{"compound": "In2Ga5P6Sb", "space_group": "R3m", "method": "r²SCAN-L", "remark": "doubtful: it includes the strain energy of another functional's geometry", "formation energy [eV per atom]": -0.4}
{"compound": "Ga2Pb2O5", "space_group": "Immm, orthorhombic", "method": "SOGGA", "formation energy [eV per atom]": -1.2}
{"compound": "RuFeNa2Se6", "space_group": "R-3, rhombohedral", "method": "TM", "remark": "doubtful: it includes the strain energy of another functional's geometry", "formation energy [eV per atom]": -0.3}
{"compound": "PtZrS4", "space_group": "C2/m, monoclinic", "method": "rVV10", "formation energy [eV per atom]": -1.0}